First-principles data

half-Heusler SnAuMg, r2SCAN structure by LAK → ρ₀λ figure of merit in the constant-mean-free-path approximation 11.9 ×10⁻¹⁶ Ω m²
a 4-atom W cluster on monolayer MoSe2, unreacted with the surface by HSE06+D3(BJ)//r2SCAN+rVV10 (remark: the same calculation in r2SCAN+rVV10 missed its lab check; rests on an intact structure that is metastable against reacting with the surface; the program warned about an electronic state) → energy of the heaped or upright form less the flat-lying form -0.86 eV
the gas-phase dissociative electron attachment e⁻ + Si(SiMe3)F2 → SiF2 + SiMe3⁻ by B2GP-PLYP-D3(BJ)//ωB97X-D3(BJ) (remark: not checked against measurements) → thermodynamic threshold energy at 0 K 0.66 eV
gas-phase reaction cyclo[CH2CH2CH2CH2CH2] → cyclo[CH2CH2CH2CHCH] + H2 by PBE0-D3(BJ) (remark: the same calculation in ωB97M-V missed its lab check on main-group barriers) → ΔH‡_298 (single step) 473.7 kJ mol⁻¹, Eyring activation entropy at 298 K and 1 bar (single step) 19 J/(mol K)
gas-phase reaction SiH3(OSiH3) → SiH3 + OSiH3 by a collision-limit estimate on CCSD(T)//PBE0-D3(BJ) (remark: not checked against measurements) → log10 of the upper-bound first-order rate constant (s⁻¹) in the high-pressure limit at 200 °C -41.1, log10 of the upper-bound first-order rate constant (s⁻¹) in the high-pressure limit at 300 °C -30.7, log10 of the upper-bound first-order rate constant (s⁻¹) in the high-pressure limit at 400 °C -23.4
F⁺ fragment ion production via e⁻ + SiFBr2 → SiBr2 + F⁺ + 2e⁻ in the gas phase by CCSD(T)//ωB97X-D3(BJ) (remark: not checked against measurements) → thermodynamic threshold energy at 0 K 21.96 eV
bixbyite indium oxide, complex formed by titanium replacing indium and the oxygen self-interstitial, charge 0, spin 1/2, on the In site with 6 O at a mean 2.19 Å, about C1 symmetry, nucleus: O with 1 Ti at 1.85 Å, 1 O at 2.04 Å and 1 In at 2.15 Å, part of the defect and with the most spin by hybrid DFT (HSE06) (remark: this charge is never the stable one) → ¹⁷O HFC principal value Aii (lowest in magnitude) 36.0 MHz, ¹⁷O principal hyperfine coupling constant (middle by magnitude) 36.4 MHz, ¹⁷O HFC principal value Aii (greatest in magnitude) -222 MHz, core-polarisation term of the isotropic ¹⁷O HFCC 77.2 MHz
the gas-phase dissociation Nb(NtBu)Br3⁺ → Nb(NtBu)Br2 + Br⁺ by ωB97M-V//ωB97X-D3(BJ) (remark: not checked against measurements) → dissociation energy (T = 0 K) 6.21 eV
H-precovered Si(001)-(2×1), reaction site excepted, with one Ge atom in the subsurface directly under the site, reaction Ge2H6(g) → GeH3* + GeH3* (dissociative adsorption) at the two atoms of one dimer (bare Si and bare Si), 2.36 nm² cell by r2SCAN+rVV10 (remark: not checked against measurements) → adsorption energy before reaction (negative if bound) -0.51 eV, product energy referenced to the separated reactants -2.67 eV
4H-silicon carbide, diffusion of interstitial gold, path: the lowest for long-range travel within one plane, charge +1 by DFT (PBEsol) (remark: a rival form or path lies close; not checked against measurements) → activation volume for migration (positive when the barrier increases with pressure) 2.8 Å3, strain derivative of the migration barrier for biaxial strain in the (001) plane (tensile positive) -157 meV/%, min. dE_m/dε over orientations (uniaxial stress ∥ [100], tensile ε > 0) -113 meV/%, max. dE_m/dε over orientations (uniaxial stress ∥ [100], tensile ε > 0) 28 meV/%
Cu monomer on Ta(110) with a quarter of the first-layer atoms replaced by Zr by r2SCAN+rVV10 (remark: this method missed its lab check on metal adatoms; the slab's magnetism may be an artefact; the added element's arrangement is assumed) → E_ads (vs. isolated atom, negative = bound) -4.216 eV
monoclinic hafnium oxide, copper replacing hafnium, in its lowest form at each charge by hybrid DFT (HSE06) (remark: not checked against measurements) → E(−2/−3) - E_VBM 4.33 eV, pressure derivative of the (-2/-3) level position above the valence-band maximum 36 meV/GPa, pressure coefficient of the (-2/-3) transition level relative to the conduction band, as depth below the CBM -35 meV/GPa
otherwise H-passivated Si(001)-2×1 surface, reaction SiH3CH3(g) → SiH3* + CH3* (dissociative adsorption) at the two atoms of one dimer (bare Si and bare Si), 2.36 nm² cell by r2SCAN+rVV10 → d_Si-Si (new bond, final state) 2.34 angstrom, interatomic distance of the newly created C-Si bond in the reaction product 1.90 angstrom
Σ5 (310) symmetric tilt boundary with [001] tilt axis in face-centered cubic aluminum by RPBE (remark: the same calculation in r2SCAN missed its lab check) → EGB 0.465 J/m²
Y,F-codoped polar orthorhombic ZrO2 (Pca2₁) with Y on 6.25% of cation sites and F on 3.12% of anion sites, stress-free, one quasi-random Zr30Y2O62F2 cell, uniform polarization reversal with oxygen crossing the cation planes, through Pbcm by DFT (r2SCAN) (remark: not checked against measurements) → ferroelectric switching barrier 137.9 meV per formula unit, energy of the switched state relative to the initial state, with the dopant sites unchanged 0.0 meV per formula unit, ½ΔP on switching, c-axis component 65.9 μC/cm²
monoclinic Hf0.5Zr0.5O2 (P21/c) alloyed with Sc and Ta at 6.25% and 6.25% of the metal sites, respectively, stress-free, one quasi-random Hf14Zr14Sc2Ta2O64 cell by r2SCAN+rVV10 (remark: not checked against measurements) → arithmetic mean of the Voigt and Reuss bulk moduli 181 GPa, G_VRH 98 GPa
Y substituting for Hf paired with an O vacancy at the 180° domain wall on (100) in polar orthorhombic (Pca2₁) HfO2, with the tetragonal pattern kept and the polar layers in register, charge +1, defect at (0.5, 0, 0.5) and (0.25, -0.25, 0.25) of the non-polar parent's cell, 3-fold O site, one defect per 51 Å² of wall by PBEsol on r2SCAN+rVV10 geometries (remark: not checked against measurements; uncorrected for its images' field, which can attract the wall) → absolute domain-to-domain energy difference of the defect 0.226 eV
H loss from cyclic CH2CH2CH2CH2CHCH* to cyclic CH2CH2CH2CHCHCH* and adsorbed H on Al-terminated RuAl(100) by harmonic transition-state theory on r2SCAN+rVV10//rev-vdW-DF2 (remark: the same calculation in rev-vdW-DF2 missed its lab check on barriers) → log10 of the rate constant of the forward reaction in s⁻¹ at 200 °C 5.3, log10 of the rate constant of the forward reaction in s⁻¹ at 300 °C 6.7, log10 of the rate constant of the forward reaction in s⁻¹ at 400 °C 7.7, 300 °C reverse rate constant per site at unit coverages, log10(k/s⁻¹) 5.0, log10 of the reactive sticking coefficient at 300 °C -4.9
reaction Ir(Me-amd)* → Ir* + Me-amd* on Ir(111), Me-amd: N,N'-dimethylacetamidinate by rev-vdW-DF2 (remark: this method missed its lab check) → reaction barrier measured from the adsorbed reactant 0.58 eV
the aqueous equilibrium [Zn(OH)(H2O)5]⁺ ⇌ [Zn(OH)2(H2O)3] + H2O + H⁺ by DLPNO-CCSD(T)/CBS//B3LYP-D4 plus ωB97M-V/SMD solvation with no outer waters and a literature proton hydration energy (remark: the same calculation in ωB97M-V/SMD missed its lab check; the method's mean absolute error on like measurements is 4.4 log units) → pKa value at 25 °C 7.7
amorphous SiO2 with 4.1 OH/nm², reaction O-[C3H9Si]* + HfCl4 → O-HfCl3* + [C3H9Si]Cl at a full inhibitor layer of (dimethylamino)trimethylsilane (bound by SiMe3(NMe2) + H* → SiC3H9* + C2H7N; 2.8 per nm²), less one molecule per cell,, 1.45 nm² cell by HSE06-D3(BJ)//r2SCAN+rVV10 (remark: not checked against measurements; one patch of a glass that a learned potential made; the slab has a lower form) → transition-state level, with the zero of energy at the separated reactants 0.71 eV, activation energy from the adsorbed state 1.66 eV, adsorbed-product state energy with respect to the isolated reactants -0.81 eV, ΔEr for non-interacting reactants going to non-interacting products -0.25 eV
C54-TiSi2 grain boundary (asymmetric, (-1 0 -5)/(1 0 2), 22° misorientation), with a the shortest axis and c the longest by PBEsol + Landauer transport (remark: the same calculation in r2SCAN missed its lab check on pure metals' clean boundaries) → RA product 1.88 fΩ m², average electron reflection coefficient, incident from the (-1 0 -5) grain 50.7 %, average electron reflection coefficient, incident from the (1 0 2) grain 54.0 %, Landauer conductance divided by cross-sectional area 0.2790 ×10¹⁵ S/m²
aqueous conversion of [In(NH3)(H2O)5]³⁺ (octahedral, singlet) to [In(NH3)(H2O)6]³⁺ (pentagonal bipyramidal, singlet), balanced by liquid water by PBE0-D3(BJ)/SMD//B3LYP-D4 with no outer waters (remark: not checked against measurements) → ΔG° at 25 °C 23.4 kJ mol⁻¹
nonpolar Pbcn phase of HfO2 with 6.25% cation-site Al and 3.12% anion-site F substitution, stress-free, one quasi-random Hf30Al2O62F2 cell by r2SCAN+rVV10 (remark: not checked against measurements) → calculated energy band gap (counting any defect levels) 5.3 eV
one adsorbed Rh atom at a B-type step (triangular microfacet) of Rh(111) with an alternating Rh–Cu step edge by r2SCAN+rVV10 (remark: the adatom is metastable, as it's lower once it enters or rearranges the surface; the slab's magnetism may be an artefact; the added element's arrangement is assumed) → energy at the lower step edge relative to the terrace -0.856 eV
the aqueous cleavage of the Si-Si bond of Si(OSiH3)3-SiH3 (a cluster model of silicon under its native oxide) by water, 3 further explicit waters, in pure water, associative path by r2SCAN-D4/SMD//B3LYP-D4 (remark: this method missed its lab check) → activation free energy at 25 °C (largest rise from the reactants or any earlier minimum) 113.6 kJ mol⁻¹, log₁₀(k_TST/s⁻¹) per bond (pure H₂O, 25 °C) -7.1
gaseous Hf(MeCp)(NMe2), name: (dimethylamido)(methylcyclopentadienyl)hafnium by PBE0-D3(BJ)//ωB97X-D3(BJ) (remark: a ground state's spin is unsure) → triplet energy relative to the singlet (without ZPE) 0.05 eV
gaseous Pt(PF3)⁺, doublet, cation of: (trifluorophosphine)platinum by ωB97X-D3(BJ) → ZPE 0.308 eV, lowest normal-mode frequency (harmonic) 188 cm^-1, highest harmonic frequency 1039 cm^-1
polar orthorhombic (Pca21) Hf0.5Zr0.5O2 with Sr on 3.12% of the cation sites and compensating vacancies on 1.56% of the O sites, (111) film at -2% biaxial strain, one quasi-random Zr16Hf15SrO63 cell by r2SCAN+rVV10 → cell volume per cation 32.99 Å3, mean polar displacement of the anions from their fluorite sites 0.294 angstrom, in-plane film stress, averaged over the two in-plane directions (tensile > 0) -8.1 GPa
initially bare MgO(100), after adsorbing 0.7 HBr per nm², 1.41 nm² cell by r2SCAN+rVV10 → average Bader charge, before surface modification, on surface Mg atoms that receive 1 added Br 1.74 e, mean net atomic charge (Bader) after modification, surface Mg with 1 added Br neighbors 1.74 e, dbb(Mg–O), mean over intact back bonds, before modification, surface Mg bonded to 1 added Br 2.095 angstrom, average backbond length to O after the modification for surface Mg bound to 1 of the added Br (intact backbonds only) 2.163 angstrom
SnF4(001), reaction Sn(acac)3* + F* + Sn(acac)2(g) → Sn(acac)4* + SnF(acac)(g) at a top Sn atom (originally bonded to 6 F), 1.65 nm² cell by r2SCAN+rVV10 (remark: not checked against measurements; a state is an ion pair, not a neutral adsorbed molecule; a state may be metastable; crowded by its periodic images) → ligand uptake energy (negative = exothermic) 0.04 eV
bare W(110) surface against a hydroxylated ZrO2(-111) surface of the monoclinic phase, with 4.5 bridging OH per nm², initial uptake of tetrakis(dimethylamido)hafnium after the inhibitor (dimethylamino)trimethylsilane (100 Pa; a layer with a one-molecule gap in each cell wherever it stays), precursor at 10 Pa by transition-state theory on rev-vdW-DF2//r2SCAN+rVV10 (no better than guessing on published processes) (remark: this method missed its lab check on sticking probabilities; first steps on ideal surfaces, not a film's selectivity; this approach missed its lab check on selectivity; uptake on W(110) may be too high) → log10 of the uptake rate ratio of W(110) to ZrO2 at 150 °C 10.2